Computed values

The (100) surface of SrMg2PtSi (I4mm) (6.6 Å film) was studied in DFT-HSE06 (remark: doubtful: it includes the strain energy of another functional's geometry), where its surface energy equals 1.06 J/m2.